Calculated properties

According to r2SCAN+U, MgV4O9 (P4/n) has a Mg-site V$_{zz}$ of 0.72 ×10²¹ V/m², an asymmetry parameter of the electric field gradient at Mg of 0.00, a modulus of the magnesium nuclear quadrupole coupling e²Qq/h of 3.45 MHz, a highest-frequency Mg NQR line of 1.04 MHz, a V-site V$_{zz}$ of 6.88 ×10²¹ V/m² and an asymmetry parameter of the electric field gradient at V of 0.50.
According to r2SCAN, Mg$_{3}$Pd$_{2}$Ga$_{4}$ (C2/m, #12) has a Pd-site V$_{zz}$ of 3.30 ×10²¹ V/m², an asymmetry parameter of the electric field gradient at Pd of 0.45, a modulus of the palladium nuclear quadrupole coupling e²Qq/h of 52.7 MHz and a highest-frequency Pd NQR line of 15.2 MHz.
According to r2SCAN, CaLa$_{2}$Al$_{9}$ (R$\bar{3}$m, #166) has a Ca-site V$_{zz}$ of 0.67 ×10²¹ V/m², an asymmetry parameter of the electric field gradient at Ca of 0.00, a modulus of the calcium nuclear quadrupole coupling e²Qq/h of 0.665 MHz, a highest-frequency Ca NQR line of 0.143 MHz, a La-site V$_{zz}$ of 0.09 ×10²¹ V/m² and an asymmetry parameter of the electric field gradient at La of 0.00.
At the r2SCAN level, Hf5PdSn3 (P63/mcm) shows a Pd-site V$_{zz}$ of -4.59 ×10²¹ V/m², an asymmetry parameter of the electric field gradient at Pd of 0.00, a modulus of the palladium nuclear quadrupole coupling e²Qq/h of 73.2 MHz, a highest-frequency Pd NQR line of 22.0 MHz, a Sn-site V$_{zz}$ of 6.60 ×10²¹ V/m² and an asymmetry parameter of the electric field gradient at Sn of 0.25.